Simulation summary

formula; symmetry; case; method; remark; result
baddeleyite-type HfO2; -; carbon–indium defect pair (C_O–In_Hf), charge +3, at a 3-fold site of O, C1 symmetry, local vibrational mode: the 3rd highest of 3; HSE06 at r2SCAN's lattice; "its lab check passed, but had no case like this; the structure may be metastable in r2SCAN"; harmonic wavenumber 930 cm-1
amorphous indium gallium zinc oxide with an atomic ratio of In:Ga:Zn = 2:1:3; -; "Zn atom (neighbours O at 1.88, 1.91, 1.94 and 2.12 Å; nearest metal Ga at 2.88 Å; 2.39 Å from the defect) at interstitial H (charge +1; as a hydroxyl; nearest metals Zn at 2.4 Å, Zn at 2.4 Å, In at 2.7 Å, In at 2.8 Å and In at 2.8 Å)"; DFT (r2SCAN); "such values missed their lab check; a learned potential made the glass"; "quadrupole coupling C_Q of ⁶⁷Zn -24.1 MHz; field-gradient asymmetry η 0.86"
stack of HfO2 (monoclinic, (010) orientation) between TiN(001) electrodes with its oxygen content raised by 3.7 atoms/nm²; -; "added O atom (bonded to 6 Ti at 2.17 to 2.22 Å; 4.2 Å into the electrode from the electrode's outer plane) at O on N's site (4.2 Å into the electrode from the electrode's outer plane) in a stack"; r2SCAN ΔSCF; "atoms' shifts narrowly missed their lab check; one small model of the interface; the shift's zero is unsure by a few tenths of an eV; includes this model's interface dipole"; core-level O 1s binding-energy shift (relative to the mean line 3 to 5.5 Å from the metal in the monoclinic HfO2(010) without the defect) 0.50 eV
dissociation of an isolated PdO(OH) molecule into Pd(OH) and O⁻ upon capture of a free electron; -; -; PBE0-D3(BJ)//ωB97X-D3(BJ); not checked against measurements; thermochemical threshold energy at 0 K 1.47 eV
SiF2 on the Si-terminated (111) surface of CoSi2; -; -; detailed balance with unit sticking on RPBE//rev-vdW-DF2; the same calculation in rev-vdW-DF2 missed its lab check on binding energies; "log10 of the desorption rate constant in s⁻¹ (200 °C) 0.9; log10 of the desorption rate constant in s⁻¹ (300 °C) 3.6; log10 of the desorption rate constant in s⁻¹ (400 °C) 5.5"
gaseous AlH2(PH3); -; name: dihydrido(phosphine)aluminium; ωB97M-V without VV10//ωB97X-D3(BJ); -; dipole moment 3.69 D
In-Zn-O in the amorphous phase (In:Zn at. ratio 1:1); -; "Zn atom (bonded to 5 O; 2.58 Å from the defect) at interstitial H (charge -1; as a hydroxyl; nearest metals Zn at 2.5 Å, Zn at 2.5 Å, Zn at 2.6 Å, In at 2.6 Å and In at 2.6 Å)"; DFT (r2SCAN); "such values missed their lab check; a learned potential made the glass; metals trap two of the electrons, and in HSE06 such forms are almost never as stable as charge +1"; "quadrupole coupling C_Q of ⁶⁷Zn -10.1 MHz; field-gradient asymmetry η 0.82"
TaCl5 adsorbed on Si(100)-(2×1) with one NH2 and one H per dimer, all NH2 on the same side of the row; -; molecularly adsorbed at 0.85 per nm²; r2SCAN+rVV10; -; "shortest bond from adsorbate Ta to surface N 2.27 Å; shortest hydrogen bond (N-H···Cl, from the surface's H to the acceptor) 2.48 Å; largest change in Ta-Cl bond length on adsorption 0.088 Å"
NH adlayer on Al-terminated Al3Ti(110); -; cell cross-section 1.4 nm^2; rev-vdW-DF2; -; "work function (0.7 per nm²) 4.13 eV; mean Bader charge per adsorbate (0.7 per nm²) -1.55 e; work function (2.1 per nm²) 3.81 eV; mean Bader charge per adsorbate (2.1 per nm²) -1.56 e; work function (4.3 per nm²) 3.44 eV; work function (12.9 per nm²) 3.16 eV"
monoclinic GaAl7N8; Cm, No. 8; substitutional nickel on the gallium site (Ni_Ga), ordered alloy; DFT (r2SCAN); -; "distance from the Ni atom to its nearest neighbour, N (charge +2) 1.86 Å; displacement of the Ni atom from the lattice site (charge +2) 0.03 Å; distance from the Ni atom to its nearest neighbour, N (charge +1) 1.89 Å; displacement of the Ni atom from the lattice site (charge +1) 0.02 Å; distance from the Ni atom to its nearest neighbour, N (charge 0) 1.94 Å; displacement of the Ni atom from the lattice site (charge 0) 0.00 Å"
third transition state in the aqueous cleavage of the Si-Si bond of Si(SiH3)(OH)2-SiH3 (a cluster model of silicon) by water (helped by F⁻); -; "3 further explicit waters, etchant at 1 mol/L, associative path; at this point: 2 H transfers"; ωB97M-V/SMD//B3LYP-D4; -; "intrinsic atomic orbital charge on the central Si 1.53 e; intrinsic atomic orbital charge on the leaving Si -0.07 e"
unpassivated clean AlAs(110) surface; -; reaction Ga (adatom) + Al (top layer) → Ga (top layer) + Al (adatom) (incorporation of an adatom), periodic surface cell, 1.36 nm²; r2SCAN+rVV10; -; mean length of the Ga atom's bonds to the host (in the top layer) 2.49 Å